{"formula": "reaction MoO(Cp)* → Mo(Cp)* + O* on Mo(110)", "xc": "rev-vdW-DF2", "remark": "this method missed its lab check; the barrier may be too low, as DFT didn't follow the whole path", "activation barrier relative to the adsorbed reactant [eV]": 0.54}
{"formula": "AlHCl2* → AlCl2* + H* on Ir(111)", "xc": "RPBE//rev-vdW-DF2", "remark": "a bond is so stretched that an adsorbate may be little more than its pieces", "activation barrier relative to the adsorbed reactant [eV]": 0.19}
{"formula": "fluorine transfer from adsorbed Ta(NH)F5 to the N-terminated ε-TaN(10-11) surface to form adsorbed Ta(NH)F4", "xc": "r²SCAN+rVV10//rev-vdW-DF2", "remark": "the same calculation in rev-vdW-DF2 missed its lab check; the barrier may be far too high, as the path may not begin at the reactant's lowest pose", "activation barrier relative to the adsorbed reactant [eV]": 0.58}
{"formula": "the reaction AlCl2F* → AlCl2* + F* on Al-terminated Al3Ta(110)", "xc": "RPBE//rev-vdW-DF2", "activation barrier relative to the adsorbed reactant [eV]": 0.67, "transition-state energy relative to the gas-phase reactant [eV]": -0.94}
{"formula": "N(CH3)2 transfer from adsorbed Hf(N(CH3)2)4 to the Hf/N-terminated HfN(100) surface to leave adsorbed Hf(N(CH3)2)3", "xc": "rev-vdW-DF2", "remark": "this method missed its lab check; the program warned about an electronic state", "activation barrier relative to the adsorbed reactant [eV]": 0.64, "transition-state energy relative to the gas-phase reactant [eV]": -2.53}
{"formula": "CH3C* → CH2C* + H* on W(110)", "xc": "optB88-vdW//rev-vdW-DF2", "remark": "the same calculation in rev-vdW-DF2 missed its lab check", "activation barrier relative to the adsorbed reactant [eV]": 0.64}
{"formula": "reaction Ta(CH3NCH2)(N(CH3)2)4* → Ta(N(CH3)2)4* + CH3NCH2* on Si-terminated TaSi2(10-12)", "xc": "optB88-vdW//rev-vdW-DF2", "remark": "the same calculation in rev-vdW-DF2 missed its lab check; an earlier saddle may be higher", "activation barrier relative to the adsorbed reactant [eV]": 1.06}
{"formula": "CH3CH_ads → CH3C_ads + H_ads on silicon-terminated NiSi2(111)", "xc": "RPBE//rev-vdW-DF2", "activation barrier relative to the adsorbed reactant [eV]": 1.57}